Calculated properties

- Au₄Zn₂Al in #139, +2.4% biaxial strain in the (001) plane: r²SCAN relative change in the (001) interplanar spacing -4.186 %
- Pt4SiGe in Pmn21: r²SCAN cell volume per atom 15.2 Å3/atom